{"formula": "SrIn₂P₂", "sg": "R3̄m", "case": "tin replacing phosphorus (SnP), 1 out of 14", "xc": "MACE-MPA-0 (machine-learned potential)", "ΔE_sub [eV]": 1.3}